## hydroxylated α-cristobalite SiO2(101) (single silanols, 4.9 OH/nm²), band of the O-H stretch of weakly hydrogen-bonded OH bonded to Si (one mode per cell) at the reacting site after the step Hf-O-H* + SiMe3(NMe2) → Hf-O-SiMe3* + HNMe2 (earlier: HfCl4 binds at O-H and loses Cl as HCl, then H2O replaces the grafted group's Cl with OH, releasing HCl (three times)), 1.6 nm² cell
r²SCAN+rVV10 results
remark: such values missed their lab check in r2SCAN+rVV10; the product may have lower forms; rough for a hydrogen-bonded group
anharmonic wavenumber ν̃_anh (Morse approximation): 3564 cm^-1